Calculated properties

Q: What does HISS give for Co_Al in Gd3AlO (space group C222, no. 21) (1 in 6)?
A: The net magnetic moment of the simulation cell (spin only) is 1.729 Bohr magnetons and the maximum local spin moment is 7.094 Bohr magnetons.

Q: What does r2SCAN+rVV10 give for the (1 1 0) ScFeAl2 surface (space group P4/mmm, no. 123) (4.1 Å film)?
A: The specific surface energy is 1.63 J/m2.